First-principles data

the gas-phase dissociative ionization e⁻ + TeH(NCO) → TeH⁺ + NCO + 2 e⁻ by ωB97M-V//ωB97X-D3(BJ) (remark: not checked against measurements) => thermochemical threshold at 0 K 11.42 eV
low-density a-InGaZnO4 model with ρ = 5.24 g·cm⁻³, O atom (bonded to 1 In and 3 Zn at 1.91 to 2.25 Å), pristine structure from quench run 2 by LAK on r2SCAN geometries (remark: such values missed their lab check; a learned potential made the glass) => ¹⁷O quadrupole coupling constant (C_Q) 1.98 MHz
the aqueous equilibrium [AsCl2(OH)] + H2O ⇌ [AsCl2(OH)2]⁻ + H⁺ by r2SCAN-D4/SMD//B3LYP-D4 with no outer waters and a literature proton hydration energy (remark: the same calculation in ωB97M-V/SMD missed its lab check; the method's mean absolute error on like measurements is 4.0 log units) => negative base-10 logarithm of the acid dissociation constant at 25 °C 1.2
NH2/NH3-terminated AlN(0001), with NH2 on 3/4 and NH3 on 1/4 of the topmost Al atoms, reaction N-H* + MoOF4 → N-MoF4(OH)*, 1.00 nm² of surface per supercell by ωB97M-V//r2SCAN+rVV10 (remark: r2SCAN+rVV10 missed its lab check on barriers; a lower path may exist; other bonds change too; the polar slab has an unscreened field) => ΔE‡ relative to the separated reactants -0.01 eV
amorphous SiO2 with 4.1 OH per nm², reaction O-H* + Hf(OiPr)4 → O-Hf(OiPr)3* + iPrOH (Hf(OiPr)4 = tetraisopropoxohafnium), 1.45 nm² cell, gas at 10 Pa by transition-state theory on r2SCAN+rVV10 (remark: not checked against measurements; one patch of a glass that a learned potential made; the slab has a lower form) => −kB d ln k_des/d(1/T) of the gaseous product at 250 °C 0.85 eV, log10 A (s⁻¹) for desorption of the gaseous product at 250 °C 17.6, log10 of the first-order rate constant for desorption of the gaseous product in s⁻¹ at 250 °C 9.4
the gas-phase dissociation IrH(PF3)4 → Ir(PF3)4 + H by PBE0-D3(BJ)//ωB97X-D3(BJ) (remark: not checked against measurements) => BDE(0 K) 3.47 eV
MoSi2 film grown by thermal ALD from sequential Mo(C6H6)2 and SiH2I2 exposures, in that order, on Si-terminated tetragonal-phase MoSi2(112), doses: 10 Pa for 2 s then 100 Pa for 10 s, with 5 s purges by a mean-field microkinetic model on optB88-vdW//rev-vdW-DF2 (worse than guessing on published processes) (remark: this model missed its lab check; the model has no sink for the precursor's carbon, so any that stays limits growth; some by-products' volatility is assumed; saturation is unsure, as dense layers rebuild the surface; self-limited growth) => net growth per cycle (GPC) of Mo at 400 °C 2.6 atoms/nm², net growth per cycle (GPC) of Si at 400 °C 5.2 atoms/nm²
an O vacancy with added 2 H near the interface of amorphous Al2O3 on amorphous In3GaZn2O8, 0.4 Å into the amorphous Al2O3 from interface 2 by r²SCAN (remark: one site in one model; the passivant doesn't stay bonded at the defect; the defect moves or rebonds away from this site; its depth differs with its charge; this method missed its lab check) => relaxed O-H bond length, charge +4 0.979 angstrom, ωe of the O-H stretch, charge state +4 3520 cm⁻¹, anharmonic O–H stretching frequency, charge state +4 3311 cm⁻¹, harmonic O-D stretching-mode wavenumber in the +4 charge state 2563 cm⁻¹, anharmonic ν(O-D), q = +4 2451 cm⁻¹
vapor-phase C2F5CH=CH2 splitting into neutral CF3CF2CHCH and H fragments, parent molecule: 3,3,4,4,4-pentafluoro-1-butene by ωB97M-V//ωB97X-D3(BJ) (remark: not checked against measurements) => BDE(0 K) 4.80 eV
monoclinic hafnium(IV) oxide, ruthenium replacing hafnium, charge +2, spin 1, about C1 symmetry, nucleus: O with 1 Ru at 1.85 Å and 2 Hf at 2.25 to 2.26 Å, 1.85 Å from the atom with the most spin by DD-PBE0 on HSE06 geometries => a_iso(¹⁷O) -9.81 MHz, ¹⁷O anisotropic hfi parameter (A∥ − a)/2 -11.7 MHz, CQ(¹⁷O) -5.67 MHz, Voronoi atomic spin population ρ 0.192 electrons
Ir(cyclo[C(CH2)CHCHCHCH])(chd) adsorbed on Ir(211), chd: 1,3-cyclohexadiene by rev-vdW-DF2 (remark: this method missed its lab check; a pose with a barely broken bond is lower; some starts fell apart, so it may be short-lived) => formation energy relative to Ir(s), CH4(g) and H2(g) 8.30 eV
bare Mo(110) surface, surface Mo atom (bonded to H and 10 Mo; level with the adsorbate-free surface's top heavy atom; one of 3 alike) beside reacted HBr (split into Br (on Mo) and H (on Mo)), adsorbed at a surface density of 0.89 × 10¹⁴ per cm² by r2SCAN ΔSCF on r2SCAN+rVV10 geometries (remark: other products may be lower) => molybdenum 3d5/2 electron binding energy below the Fermi level after calibration against a single experimental peak 227.74 eV, Mo 3d5/2 binding energy shift relative to the substrate peak -0.15 eV, Mo 3d5/2 initial-state shift vs. the substrate line -0.01 eV, Mo 3d5/2 core-level shift from the substrate line (final-state part only) -0.14 eV
AlCl3·CH3CH(CH3)OH adduct preceding gas-phase protolysis to Al(CH3CH(CH3)O)Cl2 and HCl, S = 0 by ωB97X-D3(BJ) => H-Cl internuclear distance for the bond formed in going from reactants to products 2.96 angstrom, MBO of the H–Cl bond that forms in the reaction 0.00
single gas-phase pair of neutral F and Y atoms, lowest state found, referenced to the free atoms by scalar-relativistic ωB97M-V (remark: not checked against measurements) => V(r = 1.6 Å) -4.820 eV
2H-tungsten(IV) selenide (space group P6_3/mmc, #194), nickel replacing tungsten by r2SCAN+rVV10 with HSE06 band edges (remark: a further charge may be stable; this method missed its lab check) => most positive stable charge state 1 e
clean (100) surface of TiN, reaction [C5H7O2]* + Ru(PhEt)(Et-chd) → [C5H7O2]Ru(PhEt)* + Et-chd (Ru(PhEt)(Et-chd) = (1-ethyl-1,4-cyclohexadiene)(ethylbenzene)ruthenium) at a full inhibitor layer of acetylacetone (enol) (bound by Hacac → C5H7O2* + ½ H2; 3.4 per nm²), 1.78 nm² of surface per supercell by optB88-vdW//r2SCAN+rVV10 (remark: not checked against measurements; from a constrained structure, not a true saddle) => ΔE‡ relative to the separated reactants 4.34 eV, activation barrier relative to the adsorbed state 5.23 eV
aqueous [MoO3(C2H3O2)2(H2O)]²⁻ ion, distorted octahedral, singlet, ligand bound by 2 carboxyl O; ligand, in any protonation state: acetate by ωB97M-V/SMD//B3LYP-D4 with no outer waters => Mo–O(carboxyl) Wiberg bond index 0.26, min. Wiberg BO for Mo–O(oxo) 1.50, Mo–O(oxo) Wiberg bond order (max.) 1.51, Wiberg bond order between Mo and coordinated water 0.22
gas-phase reaction MoO2Br2 + Si(CH3)(OSiH3)3 → MoO2(CH3)Br + SiBr(OSiH3)3, second reactant: a molecular model of a methyl; surface modeled: a low-k organosilicate by PW6B95-D3(BJ)//ωB97X-D3(BJ) (ωB97X-V for some structures) (remark: not checked against measurements; another of the model's groups binds in the highest saddle, which may lie too low) => enthalpy of the singlet transition state relative to the separated reactants at 298 K 157.5 kJ mol⁻¹
a free-standing (011) film of 12 cation layers cut from polar orthorhombic (Pca21) ZrO2, polar axis c, with 1 × (OH⁻ added on the positive face and H⁺ added on the negative face) per 38 Å² cell by one-shot HSE06 on r2SCAN+rVV10 orbitals and geometries (remark: not checked against measurements; rough, as the bare film leaves this phase) => formation energy per pair of surface charges from the clean film and H2O (negative when energetically favoured) -0.881 eV
gas-phase reaction SiCl(CH3)3 + cyclo[NHSiH2NHSiH2] → Si(CH3)3(NHSiH2NHSiH2Cl), second reactant: a molecular model of a silazane ring of two Si; surface modeled: silicon nitride by r2SCAN-D4//ωB97X-D3(BJ) (remark: not checked against measurements; a structure keeps a stray imaginary mode) => reaction enthalpy ΔHr (298 K) -95.7 kJ mol⁻¹
SiH2N(CH3)2 adsorbed on δ-Ni2Si(100) (b < a < c setting) with Ni termination by rev-vdW-DF2 => shortest Si–Ni bond length between adsorbate and surface 2.22 angstrom, shortest H–Ni bond length between adsorbate and surface 1.60 angstrom, intramolecular C–N bond length of the adsorbed species 1.46 angstrom, intramolecular N–Si bond length of the adsorbed species 1.71 angstrom, intramolecular Si–H bond length of the adsorbed species 1.69 angstrom
H-terminated 4H-SiC(0001) (one H per surface Si atom), gain peak (mostly the Si-H stretch of SiH bonded to three C; the higher in wavenumber of 2 such) in the infrared difference spectrum (after less before, reacting groups only, field normal to the surface, 20 cm-1 line width) of the step Si-H* + HfCl4 → Si-HfCl3* + HCl, computational cell 1.0 nm² in area by r2SCAN+rVV10 (remark: the product may have lower forms) => harmonic frequency 2239 cm⁻¹
Ge (Fd-3m) with P on 0.781% of the Ge sites (3.4×10²⁰ cm⁻³), periodic array of neutral dopants, at the undoped r2SCAN lattice, no spin-orbit coupling, conduction band edge taken at L by HSE06 on r2SCAN geometries (remark: not checked against measurements) => spectral weight of the band crossing EF after unfolding 67 %, site-projected band weight on P (Fermi surface) 5.7 %, projected weight of the undoped band on the atom to be replaced, at the Fermi surface 0.8 %
amorphous carbon-doped silicon oxide (SiCOH) with a methyl/Si molar ratio of one third (represented by Si30C10O55H30), reaction Si-O + HCl → Si-Cl + H-O of one molecule with one Si-O bond, attack on Si bonded to 4 O, cleaving one typical 1.62 Å bond to O that bridges 2 Si at 137° by rev-vdW-DF2 on r2SCAN+rVV10 geometries (remark: barely checked against measurements; the glass is a bond-switching model; probably about 0.2 eV too low, to judge by coupled cluster on molecules; the highest of 2 saddles; a higher saddle may lie on the way) => transition-state energy relative to the gas-phase molecule and pristine glass 1.33 eV, activation energy relative to the molecule's lowest-energy state next to the bond 1.43 eV
gaseous TaBr5, 10 Pa diluted in 100 Pa N2 by ωB97M(2)//PBE0-D3(BJ) (remark: not checked against measurements) => log10 of the thermodynamic equilibrium fraction of formula units found as monomers at T = 100 °C 0.0, log10 of the thermodynamic equilibrium fraction of formula units found as monomers at T = 200 °C 0.0, log10 of the thermodynamic equilibrium fraction of formula units found as monomers at T = 300 °C 0.0, log10 of the thermodynamic equilibrium fraction of formula units found as monomers at T = 400 °C 0.0
fcc Rh asymmetric 52.2° Σ75 GB (3 -4 0)/(2 -11 10) with C segregation, minimum-energy arrangement found, solute density 1.85 atoms nm⁻² by PBEsol + Landauer transport (remark: the same calculation in r2SCAN missed its lab check on pure metals' clean boundaries) => solute contribution to the specific grain boundary resistance 0.031 fΩ m², specific resistance 0.454 fΩ m², mean reflection coefficient for electrons arriving from the (3 -4 0) grain 51.5 %, mean reflection coefficient for electrons arriving from the (2 -11 10) grain 51.0 %, Landauer conductance per unit area 1.128 ×10¹⁵ S/m²
Si-Cl cleavage by HF(aq) in Si(OH)3-Cl, adduct-free direct pathway, 1 M etchant, 3 added explicit waters by DLPNO-CCSD(T)/CBS//B3LYP-D4 plus ωB97M-V/SMD solvation (remark: this method missed its lab check) => free energy of the pre-reaction complex with respect to the isolated reactants at 25 °C 22.5 kJ mol⁻¹, ΔG(25 °C) for separated reactants → TS (Si–Cl cleavage with Si–F formation and 2 H transfers) 54.1 kJ mol⁻¹, Gibbs free energy of the product complex relative to the separated reactants at 25 °C -29.9 kJ mol⁻¹
a-In-Zn-O (cation ratio In:Zn = 1:2), Zn atom (bonded to 4 O; 3.84 Å from the defect) at an O vacancy holding one H (charge +1; as H on metal; the missing O was bonded to 1 In and 2 Zn; nearest metals Zn at 1.9 Å, In at 2.0 Å, Zn at 2.0 Å, In at 3.2 Å and Zn at 3.3 Å) by r²SCAN (remark: such values missed their lab check; a learned potential made the glass) => QCC C_Q for Zn-67 20.6 MHz, asymmetry parameter η of the electric field gradient tensor 0.70
surface reaction CH3C_ads → CH3_ads + C_ads at the Ni/Si-terminated (111) surface of NiSi by harmonic transition-state theory on r2SCAN+rVV10//rev-vdW-DF2 (remark: the same calculation in rev-vdW-DF2 missed its lab check on barriers) => log10(kf/s⁻¹) at 200 °C -10.5, log10(kf/s⁻¹) at 300 °C -6.4, log10(kf/s⁻¹) at 400 °C -3.5
gas-phase reaction NbCl4(NiPr2) → NbCl4 + NiPr2 by a collision-limit estimate on ωB97M(2)//PBE0-D3(BJ) (remark: not checked against measurements) => upper-limit estimate of log10(k∞ / s⁻¹) at T = 200 °C -8.4, upper-limit estimate of log10(k∞ / s⁻¹) at T = 300 °C -3.4, upper-limit estimate of log10(k∞ / s⁻¹) at T = 400 °C 0.1
the aqueous cleavage of the Si-Si bond of SiH2(OH)-SiH3 (a cluster model of silicon) by F⁻, 3 further explicit waters, etchant at 1 mol/L, associative path by ωB97M-V/SMD//B3LYP-D4 (remark: this method missed its lab check) => free energy of the pre-reaction complex with respect to the isolated reactants at 25 °C 21.9 kJ mol⁻¹, ΔG_TS1 relative to the sum of the isolated reactants (Si–F bond making, T = 25 °C) 47.4 kJ mol⁻¹, relative free energy ΔG of the adduct IM1 at 25 °C (separated reactants taken as zero) 29.7 kJ mol⁻¹, G(TS2) − G(separated reactants) for the Si–Si bond-breaking step at 25 °C 48.2 kJ mol⁻¹, second-intermediate free energy referenced to the free reactants (bond broken, entering group bonded to the centre, 25 °C) 41.9 kJ mol⁻¹, Gibbs free energy of the product complex relative to the separated reactants at 25 °C -71.1 kJ mol⁻¹
In-Ga-Zn oxide (amorphous, 2:1:1 metal atomic ratio), O atom (bonded to 1 Ga and 3 Zn; 3.33 Å from the defect) at an O vacancy holding two H (charge +2; as one H on metal and a hydroxyl; the missing O was bonded to 2 Ga and 1 Zn; nearest metals Ga at 1.8 Å, Ga at 1.9 Å, Zn at 2.1 Å, Ga at 2.5 Å and Ga at 3.7 Å) by r²SCAN (remark: such values missed their lab check; a learned potential made the glass) => ¹⁷O quadrupole coupling constant (C_Q) 2.63 MHz, asymmetry parameter η of the electric field gradient tensor 0.64